DFT results

When the gas-phase reaction Si(NMe2)3(OSiH3) → Si(NMe2)3 + OSiH3 is calculated with CCSD(T)//PBE0-D3(BJ) (remark: not checked against measurements), the DH_298 (bond dissociation enthalpy) is 590.8 kJ mol⁻¹. When an isolated pair of neutral V and Mn atoms (lowest electronic state found, the interaction energy over the bare nuclei's repulsion) is calculated with scalar-relativistic r2SCAN (remark: not checked against measurements), the screening function of the repulsive pair potential at 0.2 Å is 0.258, the screening function of the repulsive pair potential at 0.25 Å is 0.198, the screening function of the repulsive pair potential at 0.3 Å is 0.152, the screening function of the repulsive pair potential at 0.35 Å is 0.119, the screening function of the repulsive pair potential at 0.4 Å is 0.0953 and the screening function of the repulsive pair potential at 0.45 Å is 0.0782. When the reaction O-H* + Ru(EtCp)2 → O-Ru(EtCp)* + EtCpH (Ru(EtCp)2 = bis(ethylcyclopentadienyl)ruthenium) at a full inhibitor layer of (3-aminopropyl)triethoxysilane (bound by APTES + H* → SiC7H18NO2* + C2H6O; 1.4 per nm²) on amorphous SiO$_2$ with 4.1 OH/nm² (A = 1.45 nm² per cell) is calculated with r2SCAN+rVV10 (remark: not checked against measurements; one patch of a glass that a learned potential made; the separated products may be too high; the slab has a lower form), the reaction energy from the separated reactants to the separated products is 1.82 eV. We ran ωB97M-V//ωB97X-D3(BJ) on the I⁻ + GeI$_2$⁺ ion-pair channel of gas-phase GeI$_3$ under electron impact (remark: not checked against measurements) and found that its reaction threshold energy from thermochemistry at 0 K is 7.00 eV. We ran ωB97M-V//ωB97X-D3(BJ) on I⁻ production by DEA to gas-phase FeI$_2$(CO)$_3$ with FeI(CO)$_3$ as the neutral fragment (remark: not checked against measurements; a ground state's spin is unsure) and found that its reaction threshold energy from thermochemistry at 0 K is -1.31 eV. We ran optB88-vdW//rev-vdW-DF2 on N$_2$O(ads) on Rh(111) (remark: the same calculation in rev-vdW-DF2 missed its lab check on binding energies) and found that its harmonic free energy of adsorption at 10 Pa and 200 °C is 0.59 eV, its harmonic free energy of adsorption at 10 Pa and 300 °C is 0.84 eV and its harmonic free energy of adsorption at 10 Pa and 400 °C is 1.08 eV. When the gas-phase reaction BCl2(OtBu) → BCl2(OH) + Me2C=CH2 is calculated with transition-state theory on PBE0-D3(BJ) (remark: not checked against measurements), the log10 of the high-pressure-limit rate constant in s⁻¹ at 200 °C is -6.3, the log10 of the high-pressure-limit rate constant in s⁻¹ at 300 °C is -2.6 and the log10 of the high-pressure-limit rate constant in s⁻¹ at 400 °C is -0.1. We ran r²SCAN on an O atom (bonded to 1 In and 2 Ga; 3.97 Å from the defect) at interstitial H (charge -1; as H on metal; nearest metals In at 1.9 Å, In at 1.9 Å, Ga at 2.5 Å, Ga at 2.6 Å and In at 3.2 Å) in amorphous In-Ga oxide (In:Ga = 2:1) (remark: such values missed their lab check; a learned potential made the glass; usually not the lowest form at this charge; includes a lasting rearrangement of the glass) and found that its electric quadrupole coupling constant C_Q of the O-17 nucleus is 5.96 MHz and its electric-field-gradient (EFG) asymmetry η is 0.49. We ran r2SCAN+rVV10 on hydroxylated anatase TiO$_2$ (001) surface, terminal OH density 4.7 nm⁻², following replacement of 0.8 OH nm⁻² by Cl (surface area of 1.28 nm² per cell) (remark: a rebuilt layer, which a real surface needn't reach; from a provisional projection) and found that its ICOHP(Cl-Ti), mean for added Cl bonded to 1 Ti is -3.86 eV and its mean ICOBI per Cl–Ti bond, added Cl with 1 Ti neighbours is 0.74. We ran ωB97M-V/SMD//B3LYP-D4 on the third transition state in the aqueous cleavage of the Si-N bond of Si(SiH3)(NH2)2-NHSiH3 (a cluster model of silicon-rich nitride) by acid hydrolysis with H3O⁺ (3 further explicit waters, etchant at 1 mol/L, associative path; at this point: H transfer) and found that its WBI of the Si–N bond to the leaving group is 0.65, its charge of the central Si in Knizia's intrinsic atomic orbital scheme is 1.36 e and its leaving-nitrogen IAO charge is -1.06 e. When the oxidative attack of aqueous peroxyacetic acid on the Ge–Si bond of the Ge(OSiH$_3$)(SiH$_3$)$_2$-SiH$_3$ cluster used to model SiGe below its native oxide (multistep oxidation in 1 M etchant with 3 extra explicit solvent waters) is calculated with ωB97M-V/SMD//B3LYP-D4 (remark: this method missed its lab check; ωB97M-V's barriers for Ge and SiGe are far above those from measured etch rates), the ΔG‡ at 25 °C (maximum rise in G from the reactants or any prior minimum) is 84.4 kJ mol⁻¹, the per-bond log10 TST rate (rate in s⁻¹) for 1 M etchant at T = 25 °C is -2.0 and the common logarithm of the per-bond second-order rate constant k$_2$ in L mol⁻¹ s⁻¹ (Eyring theory, 25 °C, infinite dilution) is -2.0. When the reaction Ni(Cp)* + H* → Ni* + CpH* on Al/Ni-terminated NiAl(110) is calculated with harmonic transition-state theory on optB88-vdW//rev-vdW-DF2 (remark: the same calculation in rev-vdW-DF2 missed its lab check on barriers; the saddle is only one stage's, and another may be higher; DFT didn't follow the whole path), the log10 of the forward rate constant in s⁻¹ at 200 °C, per site at unit coverages is -15.4, the log10 of the forward rate constant in s⁻¹ at 300 °C, per site at unit coverages is -10.6, the log10 of the forward rate constant in s⁻¹ at 400 °C, per site at unit coverages is -7.2 and the lg(k$_{rev}$/s⁻¹) at 300 °C, site-normalised, unit coverages is 5.8. When a C atom (in C4HF5, which has no bond to the surface; bonded to 2 F and C; one of 2 alike) of reacted hexafluorobutadiene (split into C4HF5 (with H from the slab, with no bond to the surface) and HF (with H from the slab, with no bond to the surface)) on TiN(111), with a full layer of O in the places of the next N, and H on one O in three (coverage 1.08 per nm²) is calculated with RPBE ΔSCF on r2SCAN+rVV10 geometries (remark: not checked against measurements; an idealized termination; other products may be lower; a charge-transfer final state, so the main line may lie higher), the C 1s XPS chemical shift vs. C bonded to 2 F and C in C$_4$F$_6$ vapor with the adsorbate-free substrate's work function added is -3.96 eV. We ran ωB97M-V without VV10//ωB97X-D3(BJ) on gaseous SnH3(SH) (name: trihydrido(sulfanyl)tin) and found that its net dipole moment is 1.45 D. When the etch step (*Ge)(*GeH)(*Si)Si(OH) + HBr(g) → (*Ge)(*GeH)SiBr(OH) + *SiH (HBr breaking the Si-Si back bond) on dimerized Si$_{0.5}$Ge$_{0.5}$(100) with OH at the Si end and H at the Ge end of each dimer, on alternating sides of the row (reacting Si initially bonded to O (1.66 Å), Si (2.36 Å), Ge (2.40 Å) and Ge (2.47 Å), breaking the 2.36 Å bond, cell area 1.22 nm²) is calculated with r2SCAN+rVV10 (remark: one random arrangement of the alloy), the ΔZPE for reactant adsorption is 0.05 eV. When zinc blende ZnO with Cd on 41.7% of the cation sites (stress-free, one quasi-random Zn28Cd20O48 cell) is calculated with HSE06 on r2SCAN+rVV10 geometries (remark: not checked against measurements), the valence band top measured from that of the wurtzite phase, using anion alignment is 0.00 eV and the CBM offset from the wurtzite phase with alignment at the anions is -0.10 eV. When polar orthorhombic (Pca21) ZrO2 with Lu on 6.25% of the cation sites and Nb on 6.25% of the cation sites (stress-free, one quasi-random Zr28Lu2Nb2O64 cell) is calculated with r²SCAN (remark: not checked against measurements), the mean optical dielectric constant is 5.08. We ran r²SCAN on an O atom (bonded to 1 In and 3 Zn at 1.94 to 2.15 Å) in amorphous 1:2:1 indium-gallium-zinc oxide (sample 3, generated by quenching, no defect introduced) (remark: such values missed their lab check; a learned potential made the glass) and found that its electric quadrupole coupling constant C_Q of the O-17 nucleus is -1.59 MHz and its electric-field-gradient (EFG) asymmetry η is 0.45. When the reaction HfCp2Cl2 → Hf(C5H5)2Cl* + Cl* (HfCp2Cl2 = dichlorobis(cyclopentadienyl)hafnium) on amorphous HfO$_2$ with 6.7 OH/nm² (1.19 nm² supercell, gas pressure 10 Pa) is calculated with transition-state theory on r2SCAN+rVV10 (remark: this method missed its lab check on sticking probabilities; a lower path may exist; one patch of a glass that a learned potential made), the log₁₀ of the Arrhenius prefactor for the surface reaction starting from the adsorbed state, in s⁻¹, at 250 °C is 11.7 and the decadic logarithm of the rate coefficient in s⁻¹ for reaction out of the adsorbed state at 250 °C is 6.2. When LuPtSi (space group Pnma) (r2SCAN structure, axes b < a < c) is calculated with LAK + Boltzmann transport with a constant mean free path (remark: the same calculation in r2SCAN missed its lab check; so anisotropic that a polycrystal's value can lie far from the mean), the ordinary low-field Hall coefficient R$_H$ for B ∥ a at 295 K (negative for electrons) is 4.21 ×10⁻¹⁰ m³/C, the ordinary Hall coefficient R$_0$ at 295 K in a weak field parallel to b (negative for electron-like carriers) is 0.796 ×10⁻¹⁰ m³/C, the low-field ordinary Hall coefficient R$_H$ at 295 K for B ∥ c is 3.15 ×10⁻¹⁰ m³/C and the direction-averaged ordinary low-field Hall coefficient R$_H$ at 295 K (negative for electrons) is 2.72 ×10⁻¹⁰ m³/C. We ran PBE0-D3(BJ) on r2SCAN+rVV10 geometries on one CO molecule in hydrogenated silicon nitride glass (SiN:H, H atomic fraction 20%) represented by Si$_{44}$N$_{62}$H$_{26}$ (lowest-energy site in one cell, centered 2.07 Å from the nearest atom of the pristine glass, shortest contact C–H 2.00 Å) (remark: not checked against measurements; the glass is a bond-switching model; for the intact gas, which may also react with the glass) and found that its E(host + dissolved gas) − E(host) − E(free gas) is 0.16 eV. We ran r²SCAN on In on Si's site next to a vacancy of Si in diamond cubic Si (space group Fd-3m) (in its lowest form at each charge) (remark: the spin is unsure) and found that its ΔV$_{rel}$ (q = -1, E$_F$ = E$_V$) is -11.5 Å3, its relaxation volume of the defect with charge -1, electron chemical potential at the CBM is -8.7 Å3, its slope of defect formation energy vs. (001) biaxial tensile strain, charge state -1, Fermi level at VBM is 88 meV/%, its lowest slope of formation energy vs. tensile strain among defect orientations, uniaxial stress along [110], charge -1, Fermi level at the valence band maximum is -20 meV/% and its formation energy change per unit tensile strain under [110] uniaxial stress, highest value over orientations, q = -1, E$_F$ at the valence band maximum is 102 meV/%. We ran HSE06 on an O vacancy near the interface of amorphous SiO2 on amorphous InGaZnO4 (model 2) (0.5 Å into the amorphous SiO2 from interface 2, at a site bonded to 1 Si + 2 Zn) (remark: one site in one model; one charge is only metastable; includes a wider rearrangement of the stack; not converged with the cell's size; this method missed its lab check) and found that its trap energy E$_T$ − E$_V$ for the +2/+1 transition, with respect to the a-InGaZnO$_4$ valence band is 3.11 eV, its E$_C$ − E$_t$ (+2/+1, a-InGaZnO$_4$) is -0.49 eV, its trap energy E$_T$ − E$_V$ for the +2/+1 transition, with respect to the a-SiO$_2$ valence band is 3.87 eV and its E$_C$ − E$_t$ (+2/+1, a-SiO$_2$) is 3.61 eV. When the elementary step TiBr$_4$* + SiH$_3$* → TiBr$_3$* + SiH$_3$Br* on Si-terminated C54-TiSi$_2$(111) is calculated with rev-vdW-DF2, the Ti-Br bond length in the transition state (breaking bond) is 3.61 Å, the Br···Si distance in the TS geometry (bond making) is 3.06 Å, the magnitude of the imaginary vibrational wavenumber at the saddle point, slab kept rigid is 22 cm⁻¹, the net QTAIM charge on the adsorbate in the transition state is -1.04 e and the ZPE(TS) − ZPE(reactant state) is 0.00 eV.